Compound; Space group; Case; Functional; Result
YZn4Ga2; Cmmm; -; LDA; density of states within about 0.2 eV of the Fermi level 0.290 states/eV per atom
Sc3CoIn3Ge2; P-62m; (10-10) facet, 18.2-Å-thick slab; HSE; density of states within about 0.2 eV of the Fermi level 0.277 states/eV per atom
YB2C; Pbam; (010) facet, 3.4-Å-thick slab; HSE; density of states within about 0.2 eV of the Fermi level 0.287 states/eV per atom
Sc2MoMn; P4mm; -; HISS; "density of states within about 0.2 eV of the Fermi level 0.424 states/eV per atom; mean Fermi velocity 3.181 10⁵ m/s"